Simulation summary

formula	symmetry	system	theory	remark	¹⁷⁷Hf HFC principal value Aii (lowest in magnitude) [MHz]	intermediate-magnitude principal value of the ¹⁷⁷Hf hyperfine tensor [MHz]	¹⁷⁷Hf HFC principal value Aii (greatest in magnitude) [MHz]
monoclinic hafnium oxide	P21/c, No. 14	(Nb_Hf–F_i) defect complex, charge -1, spin 1/2, about C1 symmetry, nucleus: Hf with 7 O at 2.05 to 2.26 Å, 3.42 Å from the atom with the most spin	HSE06	hardly checked against measurements for such a metal; the isotropic part lacks core polarization	7.74	8.45	9.96